Compound & Symmetry & Theory & Result \\
\hline
CsKYb2P2 & P4mm & r2SCAN+rVV10 & electrons per atom (filled shells, Cs 5p) 5.9; band centre from the valence band top (filled shells, Cs 5p) -10.79 eV; electrons per atom (filled shells, K 3p) 6.0; band centre from the valence band top (filled shells, K 3p) -16.45 eV; electrons per atom (filled shells, Yb 5d) 1.6; electrons per atom (filled shells, Yb 4f) 13.8 \\
SnAs4Se7 & P-3m1, #164 & r2SCAN+rVV10 & electrons per atom (filled shells, Sn 5s) 1.8; band centre from the valence band top (filled shells, Sn 5s) -5.85 eV; electrons per atom (filled shells, Sn 5p) 1.8; electrons per atom (filled shells, As 4s) 1.9; band centre from the valence band top (filled shells, As 4s) -10.54 eV; electrons per atom (filled shells, As 4p) 2.7 \\
rubidium thallium vanadium oxide Rb3TlV2O8 & P-3m1, #164 & r2SCAN & electrons per atom (filled shells, V 3d) 3.0; band centre from the valence band top (filled shells, V 3d) -2.62 eV; electrons per atom (filled shells, O 2p) 4.9; band centre from the valence band top (filled shells, O 2p) -1.60 eV \\
Nb5Ga3 intermetallic & I4/mcm, #140 & r2SCAN & electrons per atom (filled shells, Nb 4d) 4.2; band centre from the Fermi level (filled shells, Nb 4d) -1.93 eV; electrons per atom (filled shells, Ga 4s) 1.0; band centre from the Fermi level (filled shells, Ga 4s) -6.97 eV; electrons per atom (filled shells, Ga 4p) 2.3; band centre from the Fermi level (filled shells, Ga 4p) -2.67 eV \\
CaY4Ag5 intermetallic & P4/mmm, #123 & r2SCAN & electrons per atom (filled shells, Y 4d) 2.2; band centre from the Fermi level (filled shells, Y 4d) -1.88 eV; electrons per atom (filled shells, Ag 4d) 9.8; band centre from the Fermi level (filled shells, Ag 4d) -5.18 eV \\
magnesium chromium niobium oxide Mg2CrNb2O8 & C2/c, #15 & r2SCAN+U & electrons per atom (filled shells, Cr 3d) 4.3; band centre from the valence band top (filled shells, Cr 3d) -2.39 eV; electrons per atom (filled shells, Nb 4d) 2.6; band centre from the valence band top (filled shells, Nb 4d) -6.56 eV; electrons per atom (filled shells, O 2p) 5.0; band centre from the valence band top (filled shells, O 2p) -5.28 eV \\
Au10Al2Bi intermetallic & Fmmm, #69 & r2SCAN & electrons per atom (filled shells, Au 5d) 9.7; band centre from the Fermi level (filled shells, Au 5d) -4.68 eV; electrons per atom (filled shells, Al 3p) 2.5; band centre from the Fermi level (filled shells, Al 3p) -4.74 eV; electrons per atom (filled shells, Bi 6s) 2.0; band centre from the Fermi level (filled shells, Bi 6s) -11.16 eV \\
Mg2Ag3Ga8 intermetallic & C2/m, #12 & r2SCAN & electrons per atom (filled shells, Ag 4d) 9.7; band centre from the Fermi level (filled shells, Ag 4d) -5.38 eV; electrons per atom (filled shells, Ga 4s) 1.3; band centre from the Fermi level (filled shells, Ga 4s) -6.18 eV; electrons per atom (filled shells, Ga 4p) 2.3; band centre from the Fermi level (filled shells, Ga 4p) -3.55 eV \\
barium iridium tin silicide Ba2Ir2SnSi & P4mm, #99 & r2SCAN+rVV10 & electrons per atom (filled shells, Sn 5p) 3.2; band centre from the Fermi level (filled shells, Sn 5p) -3.01 eV; electrons per atom (filled shells, Si 3p) 3.1; band centre from the Fermi level (filled shells, Si 3p) -3.45 eV \\
USeS & Pnma & r2SCAN & electrons per atom (filled shells, U 6d) 2.3; electrons per atom (filled shells, U 5f) 2.9; band centre from the Fermi level (filled shells, U 5f) -1.08 eV; electrons per atom (filled shells, Se 4p) 4.4; band centre from the Fermi level (filled shells, Se 4p) -2.80 eV; electrons per atom (filled shells, S 3p) 4.3 \\
RbInPo2 & I4/mcm & r2SCAN+rVV10 & electrons per atom (filled shells, Po 6p) 4.5; band centre from the valence band top (filled shells, Po 6p) -1.43 eV \\
cobalt titanium nitride CoTi6N3 & P21/m, #11 & r2SCAN & electrons per atom (filled shells, Co 3d) 7.8; band centre from the Fermi level (filled shells, Co 3d) -2.06 eV; electrons per atom (filled shells, Ti 3d) 2.7; band centre from the Fermi level (filled shells, Ti 3d) -2.25 eV; electrons per atom (filled shells, N 2p) 4.2; band centre from the Fermi level (filled shells, N 2p) -5.29 eV \\
Ba4P2I & R-3m & r2SCAN+rVV10 & electrons per atom (filled shells, Ba 5p) 6.0; band centre from the Fermi level (filled shells, Ba 5p) -14.22 eV; electrons per atom (filled shells, P 3p) 5.0; band centre from the Fermi level (filled shells, P 3p) -1.81 eV; electrons per atom (filled shells, I 5p) 5.7; band centre from the Fermi level (filled shells, I 5p) -4.90 eV \\
TiTaFe2Ir2Al2 & P-4m2 & r2SCAN & electrons per atom (filled shells, Ti 3d) 2.8; band centre from the Fermi level (filled shells, Ti 3d) -2.65 eV; electrons per atom (filled shells, Ta 5d) 3.9; band centre from the Fermi level (filled shells, Ta 5d) -3.64 eV; electrons per atom (filled shells, Fe 3d) 7.0; band centre from the Fermi level (filled shells, Fe 3d) -1.70 eV \\
NaPr3Ge4O13 & P-1 & r2SCAN & electrons per atom (filled shells, O 2p) 5.0; band centre from the valence band top (filled shells, O 2p) -2.01 eV \\
barium copper silicide BaCu2Si2 & Cmcm, #63 & r2SCAN & electrons per atom (filled shells, Ba 5p) 6.0; band centre from the Fermi level (filled shells, Ba 5p) -13.88 eV; electrons per atom (filled shells, Cu 3d) 9.7; band centre from the Fermi level (filled shells, Cu 3d) -3.94 eV; electrons per atom (filled shells, Si 3p) 3.4; band centre from the Fermi level (filled shells, Si 3p) -3.06 eV \\
AgGaSiO4 & I-4, #82 & r2SCAN & electrons per atom (filled shells, Ag 4d) 9.9; band centre from the valence band top (filled shells, Ag 4d) -1.23 eV; electrons per atom (filled shells, Ga 4s) 0.5; band centre from the valence band top (filled shells, Ga 4s) -7.38 eV; electrons per atom (filled shells, Ga 4p) 0.8; band centre from the valence band top (filled shells, Ga 4p) -4.83 eV \\
C14H10FNO2 & P-1, #2 & r2SCAN+rVV10 & electrons per atom (filled shells, N 2p) 3.7; band centre from the valence band top (filled shells, N 2p) -5.57 eV; electrons per atom (filled shells, F 2p) 5.3; band centre from the valence band top (filled shells, F 2p) -6.35 eV \\
AuIr(SO4)2 & C2/m, #12 & r2SCAN & electrons per atom (filled shells, Au 5d) 9.6; band centre from the valence band top (filled shells, Au 5d) -1.65 eV; electrons per atom (filled shells, Ir 5d) 7.0; band centre from the valence band top (filled shells, Ir 5d) -2.33 eV; electrons per atom (filled shells, S 3p) 1.2; band centre from the valence band top (filled shells, S 3p) -8.59 eV \\
Y2Cu2Al & P4/mbm & r2SCAN & electrons per atom (filled shells, Y 4d) 2.2; band centre from the Fermi level (filled shells, Y 4d) -2.11 eV; electrons per atom (filled shells, Cu 3d) 9.7; band centre from the Fermi level (filled shells, Cu 3d) -3.42 eV; electrons per atom (filled shells, Al 3p) 2.5; band centre from the Fermi level (filled shells, Al 3p) -1.99 eV \\
lithium vanadium telluride LiVTe2 & C2/m, #12 & r2SCAN & electrons per atom (filled shells, V 3d) 3.8; band centre from the Fermi level (filled shells, V 3d) -1.52 eV; electrons per atom (filled shells, Te 5s) 1.8; band centre from the Fermi level (filled shells, Te 5s) -11.08 eV; electrons per atom (filled shells, Te 5p) 4.7; band centre from the Fermi level (filled shells, Te 5p) -2.71 eV \\
barium lanthanum silver oxide BaLaAgO3 & P21/m, #11 & r2SCAN & electrons per atom (filled shells, La 4f) 0.2; band centre from the valence band top (filled shells, La 4f) -0.89 eV; electrons per atom (filled shells, O 2p) 5.0; band centre from the valence band top (filled shells, O 2p) -1.42 eV \\
Nb6VPd intermetallic & I4/mmm, #139 & r2SCAN & electrons per atom (filled shells, Nb 4d) 4.2; band centre from the Fermi level (filled shells, Nb 4d) -1.96 eV; electrons per atom (filled shells, V 3d) 3.9; band centre from the Fermi level (filled shells, V 3d) -1.32 eV; electrons per atom (filled shells, Pd 4d) 9.1; band centre from the Fermi level (filled shells, Pd 4d) -4.14 eV \\
Ti6MnGa3 intermetallic & P21/m, #11 & r2SCAN & electrons per atom (filled shells, Ga 4p) 2.6; band centre from the Fermi level (filled shells, Ga 4p) -2.79 eV \\